First-principles data

Within DFT (r2SCAN), BaCrRuH₆ [Cc] is found to have a volume of 11.4 A^3/atom.
Within r2SCAN+U, CrO(PO4) [Ama2] is found to have a calculated bandgap energy of 1.88 eV.
Within DFT (r2SCAN), Sr₃BiO₅ [P1] is found to have a volume of 17.1 A^3/atom.
Within DFT (r2SCAN), Co2CuGa4 [P4/mmm] (remark: not an altermagnet) is found to have a current spin polarization along the optimal direction of 0.00 %, a maximum altermagnetic spin splitting of 0.00 eV and an average AM spin splitting of 0.000 eV.
Within hybrid DFT (HSE06), Sc₃VO₆ [R3̄] is found to have a net magnetic moment μ of 0.20 Bohr magnetons per atom.
Within DFT (r2SCAN), VCrGe₂ [Cm] is found to have a ΔEf of -0.11 eV atom⁻¹.
Al3O3N [R-3m] was studied in DFT (r2SCAN), where its net magnetic moment μ equals 0.00 Bohr magnetons per atom.
Ni₂PdSnO₅ [Cm] was studied in r2SCAN+U+rVV10, where its largest atom-resolved magnetic moment equals 1.66 μ_B, its net magnetization equals 0.00 T and its energetic preference for ferromagnetism over the lowest-lying alternative ordering equals -40 meV per magnetic atom.